Calculated properties

compound  space group  theory  remark  highest-frequency Γ mode without LO–TO splitting [1/cm]
CoPt2Pd2  I4/mmm  DFT (PBEsol)  without LO-TO splitting  253